OH-terminated SiO2(101) (α-cristobalite, single silanols, 4.9 OH nm⁻²), etch step (*O)3SiF + Cl2(g) → (*O)2SiClF + *OCl (Cl2 breaking the Si-O back bond), simulation box with 1.63 nm² in-plane area by r²SCAN+rVV10 (remark: charges from the smooth valence density) => Bader charge of the reacting Si atom at the transition state 3.21 e, Bader charge of the reacting O atom at the transition state -1.24 e
β-Si3N4(0001) with 6.0 OH and 6.0 NH per nm², etch step (*N)Si(OH)3 + H2O(g) + H2O(g) → *NH + H2O(g) + Si(OH)4(g) (H2O breaking the last Si-N back bond, with a second H2O as the proton's relay; once the site has reacted with 2 H2O), 1.50 nm² cell by r²SCAN+rVV10 (remark: the reference surface relaxed to a lower form; the surface is metastable, as it has a lower form; charges from the smooth valence density) => Bader charge of the reacting Si atom at the transition state 3.18 e, Bader charge of the reacting N atom at the transition state -2.14 e